First-principles data

Calculations on an antipolar Pbca HfO$_{2}$ (001) slab in vacuum (6 cation layers) (planes indexed using lattice constants 10.0, 5.2, 5.0 Å, surface oxygen replaced by NH, 2 on each face of the 52 Å² cell) with r2SCAN+rVV10 (remark: not checked against measurements; sensitive to the arrangement of H; the k-mesh can miss a band edge) yield a VBM depth below the mean vacuum level of the two faces of 6.04 eV, an electron affinity χ (two-surface average) of 2.15 eV and a computed band-gap energy (counting any surface states) of 3.9 eV.